r2SCAN on HSE06 geometries run on aluminum nitride, substitutional magnesium impurity at the aluminum site paired with a substitutional boron impurity at the aluminum site, charge +1, spin 1, about Cs symmetry, nucleus: Al with 4 N at 1.86 to 1.90 Å, 1.9 Å from the atom with the most spin, mean of 2 alike (remark: the isotropic part lacks core polarization) finished: isotropic ²⁷Al HFCC = -14.2 MHz, b(²⁷Al) = (A∥ − A_iso)/2 = 0.64 MHz
DFT-HSE06 run on alpha-Al2O3 (R-3c), C on Al's site next to Zn on Al's site, charge +1, spin 1/2, about C1 symmetry, nucleus: Al with 6 O at 1.86 to 1.96 Å, 1.91 Å from the atom with the most spin (remark: the isotropic part lacks core polarization) finished: isotropic ²⁷Al HFCC = -16.1 MHz, b(²⁷Al) = (A∥ − A_iso)/2 = 1.07 MHz